Simulation summary

At the DFT (PBEsol) level, a neutral S vacancy (site 4 of 7) in monoclinic CdZn₇S₇Se [#6] (32 atoms per supercell, pure elements as reference) shows a defect formation energy of 3.6 eV.

According to r2SCAN meta-GGA, a neutral P vacancy (next to 1 Ga and 3 In) in In3GaP3Sb [Amm2] (32-atom cell, from the pure elements) has a defect formation energy of 2.8 eV.

At the PET-MAD-S 1.6 (machine-learned potential) level, neutral Ag on the Sn site (4-fold site) in tetragonal Ba₂Ag₄Sn₃Ge [#115] (30 atoms per supercell, pure elements as reference) shows a defect formation energy of 0.6 eV.

At the r2SCAN meta-GGA level, a neutral Cr self-interstitial in monoclinic AgTl₂CrCl₆ [#12] (30 atoms per supercell, pure elements as reference) shows a defect formation energy of 0.7 eV.

According to HSE06 hybrid DFT, neutral C at an interstitial site in rhombohedral Ca₂PtAl₃ [#166] (24 atoms per supercell, pure elements as reference) (remark: doubtful: it includes the strain energy of another functional's geometry) has a defect formation energy of 2.5 eV.

At the DFT (PBEsol) level, a neutral C vacancy (next to 6 Ta) in trigonal TaWC [#164] (48 atoms per supercell, pure elements as reference) shows a defect formation energy of 3.2 eV.

At the PET-MAD-S 1.6 (machine-learned potential) level, a neutral W vacancy in cubic HfWZn₄ [#216] (24 atoms per supercell, pure elements as reference) shows a defect formation energy of 0.7 eV.

At the r²SCAN+rVV10 level, neutral Pb on the Cd site in monoclinic Cs₃RbCd₂Pb₂ [#6] (32 atoms per supercell, pure elements as reference) shows a defect formation energy of 0.3 eV.

According to DFT (PBEsol), a neutral Rh vacancy (5-fold site) in tetragonal Ca₂Rh₃AlSi₄ [#115] (30 atoms per supercell, pure elements as reference) has a defect formation energy of 2.2 eV.

According to r²SCAN+D3(BJ), neutral Ti on the Hf site (site 2 of 3) in trigonal Hf₃TiSSe₇ [#156] (36 atoms per supercell, pure elements as reference) has a defect formation energy of 0.8 eV.

According to HSE06 hybrid DFT, a neutral Pt interstitial in LaPt4Ge12 [Im-3] (34-atom cell, from the pure elements) (remark: doubtful: it includes the strain energy of another functional's geometry) has a defect formation energy of -0.4 eV.

According to PET-OMat-S (machine-learned potential), a neutral Y-on-Te antisite (site 1 of 2) in Y8SiBi3Te4 [R-3m] (32-atom cell, from the pure elements) has a defect formation energy of 4.6 eV.

At the DFT (PBEsol) level, a neutral N interstitial in Ba3Ir4In4 [I-42m] (33-atom cell, from the pure elements) shows a defect formation energy of 0.3 eV.

At the r2SCAN meta-GGA level, a neutral Si self-interstitial in rhombohedral La₂CoSi [#160] (28 atoms per supercell, pure elements as reference) shows a defect formation energy of -0.9 eV.

According to DFT (PBEsol), a neutral P vacancy (site 3 of 6) in monoclinic ordered NbAs₀.₂₅P₀.₇₅ [#6] (32 atoms per supercell, pure elements as reference) has a defect formation energy of 4.4 eV.

At the PET-OMat-S (machine-learned potential) level, a neutral Ga-on-In antisite (site 1 of 3) in In3Ga4PAs6 [R3m] (42-atom cell, from the pure elements) shows a defect formation energy of -0.4 eV.

According to PET-OMat-S (machine-learned potential), a neutral Al vacancy (next to 4 Co and 4 Ni) in tetragonal Co₂NiAl₃ [#123] (24 atoms per supercell, pure elements as reference) has a defect formation energy of 2.6 eV.

At the mBEEF level, neutral Sn on the Si site (site 5 of 7) in trigonal SnGe₄Si₇ [#156] (36 atoms per supercell, pure elements as reference) (remark: doubtful: it includes the strain energy of another functional's geometry) shows a defect formation energy of 0.3 eV.

At the DFT (PBEsol) level, neutral B on the Ga site in tetragonal Sc₂Rh₅GaB₂ [#127] (40 atoms per supercell, pure elements as reference) shows a defect formation energy of 2.2 eV.

At the DFT (PBEsol) level, a neutral Ta vacancy in cubic TaIr₇ [#225] (32-atom cell, Ir-rich growth conditions) (remark: doubtful) shows a defect formation energy of 1.1 eV.

According to TM, a neutral Pt vacancy (site 5 of 5) in trigonal Pt₅S₅Se₄Te [#156] (45 atoms per supercell, pure elements as reference) (remark: doubtful: it includes the strain energy of another functional's geometry) has a defect formation energy of 3.0 eV.

According to PET-OMAD-S (machine-learned potential), a neutral Pt vacancy in tetragonal SrScPt₂In [#119] (25 atoms per supercell, pure elements as reference) has a defect formation energy of 2.4 eV.

At the r²SCAN+rVV10 level, a neutral O vacancy (site 4 of 4) in triclinic MgMnVP₂O₈F₂ [#2] (30 atoms per supercell, pure elements as reference) shows a defect formation energy of 4.7 eV.

According to DFT (PBEsol), neutral Zn on the Mg site in rhombohedral MgZnGa₄O₈ [#160] (56 atoms per supercell, pure elements as reference) has a defect formation energy of 2.9 eV.